Computed values

Within r2SCAN+rVV10, C<sub>14</sub>H<sub>10</sub>MnN<sub>6</sub>Ni (space group #12) is found to have an electron mass within layers of 2.0 m_e, an electron density of states mass of 5.0 m_e, an effective density of conduction states at 300 K of 2.8e+20 per cm³, a distance to the next conduction band of its spin of 0.01 eV, a hole density of states mass of 15 m_e and an effective density of valence states at 300 K of 1.4e+21 per cm³.
Within r2SCAN+rVV10, talc-1A (Mg<sub>3</sub>Si<sub>4</sub>O<sub>10</sub>(OH)<sub>2</sub>) is found to have an electron mass within layers of 0.48 m_e, an electron density of states mass of 0.49 m_e, an effective density of conduction states at 300 K of 8.7e+18 per cm³, a distance to the next conduction band of 1.41 eV, a hole mass of 6.9 m_e and a hole mass within layers of 4.7 m_e.
In(NH3)(NH2)F2 (space group P21/c) was studied in r2SCAN+rVV10, where its electron mass within layers equals 0.44 m_e, its electron density of states mass equals 0.44 m_e, its effective density of conduction states at 300 K equals 7.4e+18 per cm³, its distance to the next conduction band equals 2.21 eV, its hole mass equals 2.6 m_e and its hole mass within layers equals 1.8 m_e.
Within r2SCAN+rVV10, TlF<sub>4</sub> (space group #12) is found to have an electron mass within layers of 0.67 m_e, an electron density of states mass of 0.74 m_e, an effective density of conduction states at 300 K of 1.6e+19 per cm³, a distance to the next conduction band of 1.49 eV, a hole mass of 9.1 m_e and a hole mass within layers of 11 m_e.
CuNBr (space group P21/c) was studied in r2SCAN+rVV10, where its electron mass within layers equals 0.73 m_e, its electron density of states mass equals 1.4 m_e, its effective density of conduction states at 300 K equals 4e+19 per cm³, its distance to the next conduction band equals 0.40 eV, its hole mass equals 3.2 m_e and its hole mass within layers equals 2.1 m_e.
Within r2SCAN+U+rVV10, Mn<sub>4</sub>SiO<sub>4</sub>(TeO<sub>3</sub>)Cl<sub>2</sub> (space group #11) is found to have an electron mass within layers of 4.1 m_e, an electron density of states mass of 5.3 m_e, an effective density of conduction states at 300 K of 3e+20 per cm³, a distance to the next conduction band of its spin of 0.02 eV, a hole mass of 47 m_e and a hole mass within layers of 35 m_e.
Within r2SCAN+rVV10, C<sub>8</sub>H<sub>11</sub>ClCoN<sub>3</sub>O<sub>5</sub>P (space group #12) is found to have an electron mass within layers of 15 m_e, an electron density of states mass of 8.8 m_e, an effective density of conduction states at 300 K of 6.5e+20 per cm³, a distance to the next conduction band of its spin of 0.00 eV, a distance to the conduction bottom of the other spin of 0.39 eV and a hole mass of 23 m_e.
Within r2SCAN+rVV10, C10H8Ag3ClN2O4S2 (space group C2/c) is found to have an electron mass within layers of 4.9 m_e, an electron density of states mass of 5.8 m_e, an effective density of conduction states at 300 K of 3.5e+20 per cm³, a distance to the next conduction band of 0.00 eV, a hole mass of 2.4 m_e and a hole mass within layers of 1.6 m_e.